crystal, case, functional, remark, reactive adsorption energy from the gas (negative if exothermic) [eV]
"CF adsorbed on Si(111), with one H on each top Si atom", "coverage 0.87 per nm², reacted: CHF (with H from the surface, on Si)", ωB97M-V//r²SCAN+rVV10, not checked against measurements, -3.08